First-principles data

When CsErHgS3 (Cmcm) is calculated with r2SCAN+rVV10 shifted to the HSE06 gap (remark: 4f levels left out), the photon energy hν at the 1 per micron onset of direct absorption is 3.13 eV, the calculated absorption onset relative to the band gap is 0.08 eV, the photon energy hν at the 10 per micron onset of direct absorption is 3.90 eV, the direct-transition absorption coefficient α(589 nm) is 0.00 per μm and the ideal solar cell efficiency η (thickness L = 0.5 μm, direct absorption) is 3.4 %.
When RbUO₃Br (P2₁/m) is calculated with r2SCAN shifted to the HSE06 gap, the photon energy hν at the 1 per micron onset of direct absorption is 3.66 eV, the calculated absorption onset relative to the band gap is 0.09 eV, the photon energy hν at the 10 per micron onset of direct absorption is 3.83 eV, the direct-transition absorption coefficient α(589 nm) is 0.00 per μm and the ideal solar cell efficiency η (thickness L = 0.5 μm, direct absorption) is 0.7 %.
We ran r2SCAN+rVV10 shifted to the HSE06 gap on C₅H₁₂N₂O (C2/c) and found that its photon energy hν at the 1 per micron onset of direct absorption is 6.27 eV, its calculated absorption onset relative to the band gap is 0.21 eV, its photon energy hν at the 10 per micron onset of direct absorption is 6.35 eV, its direct-transition absorption coefficient α(589 nm) is 0.00 per μm and its ideal solar cell efficiency η (thickness L = 0.5 μm, direct absorption) is 0.0 %.
We ran r2SCAN shifted to the HSE06 gap on LiC₄PN₄F₂ (Pbcm) and found that its photon energy hν at the 1 per micron onset of direct absorption is 7.55 eV, its calculated absorption onset relative to the band gap is 0.13 eV, its photon energy hν at the 10 per micron onset of direct absorption is 7.68 eV, its direct-transition absorption coefficient α(589 nm) is 0.00 per μm and its ideal solar cell efficiency η (thickness L = 0.5 μm, direct absorption) is 0.0 %.
We ran r2SCAN shifted to the HSE06 gap on CsCe(SeO₄)₂ (P3̄) and found that its photon energy hν at the 1 per micron onset of direct absorption is 6.22 eV, its calculated absorption onset relative to the band gap is 2.26 eV, its photon energy hν at the 10 per micron onset of direct absorption is 8.45 eV, its direct-transition absorption coefficient α(589 nm) is 0.00 per μm and its ideal solar cell efficiency η (thickness L = 0.5 μm, direct absorption) is 0.0 %.
When LiBaInF₆ (P3̄1c) is calculated with r2SCAN shifted to the HSE06 gap, the photon energy hν at the 1 per micron onset of direct absorption is 8.05 eV, the calculated absorption onset relative to the band gap is 0.31 eV, the photon energy hν at the 10 per micron onset of direct absorption is 8.43 eV, the direct-transition absorption coefficient α(589 nm) is 0.00 per μm and the ideal solar cell efficiency η (thickness L = 0.5 μm, direct absorption) is 0.0 %.
We ran r2SCAN+U shifted to the HSE06 gap on MgMn(CO₃)₂ (R3̄) and found that its photon energy hν at the 1 per micron onset of direct absorption is 5.87 eV, its calculated absorption onset relative to the band gap is 0.22 eV, its photon energy hν at the 10 per micron onset of direct absorption is 6.12 eV, its direct-transition absorption coefficient α(589 nm) is 0.00 per μm and its ideal solar cell efficiency η (thickness L = 0.5 μm, direct absorption) is 0.0 %.
When NaTiSbO₅ (C2/c) is calculated with r2SCAN shifted to the HSE06 gap, the photon energy hν at the 1 per micron onset of direct absorption is 5.16 eV, the calculated absorption onset relative to the band gap is 0.64 eV, the photon energy hν at the 10 per micron onset of direct absorption is 5.70 eV, the direct-transition absorption coefficient α(589 nm) is 0.00 per μm and the ideal solar cell efficiency η (thickness L = 0.5 μm, direct absorption) is 0.0 %.